Calculated properties

Calculations on OsAlO4 [P21/c] with DFT-LDA (remark: doubtful) yield an atomic volume of 9.6 Å³ per atom. With PET-MAD-S 1.6 (machine-learned potential), we obtain for Ta2ZrCN2 [P3m1] a formation energy per atom of -1.17 eV atom⁻¹. Calculations on Sn2HfSiO6 [R3] with rVV10 yield a me* of 0.97 m_e. Calculations on TiAg [Pmma] with r²SCAN yield a D_calc of 7.542 g/cm³, an average nearest-neighbor distance ⟨dNN⟩ of 2.862 Å, a cell length a of 4.663 Å, a unit-cell parameter b of 2.894 Å, a c of 5.082 Å and a mean distance between the silver site and the 12 closest atoms of 2.894 Å. With r2SCAN+SOC, we obtain for Pb4CdS3Se2 [I4mm] a formation energy per atom of -0.57 eV atom⁻¹. With GGA-PBEsol, we obtain for PbSn4Te5 [R-3m] a lowest zone-centre optic mode frequency (negative when imaginary) of 29.27 cm-1. Calculations on KAs [Cmcm] with TASK (remark: doubtful) yield an avg. Fermi velocity vF of 4.271 10⁵ m/s. Calculations on Sc4AsN3 [Pm-3m] with PET-OMAD-S (machine-learned potential) yield a polycrystalline shear modulus in the Voigt-Reuss-Hill approximation of 114.8 GPa, an isotropic Young's modulus in the Voigt–Reuss–Hill (VRH) scheme of 274.0 GPa, an ω_max(Γ) of the simulation cell of 490.9 cm-1, an isotropic Poisson ratio (VRH) of 0.194, a longitudinal wave speed cL in a polycrystal of 8.142 km s⁻¹ and a S-wave velocity of the polycrystalline material of 5.018 km s⁻¹.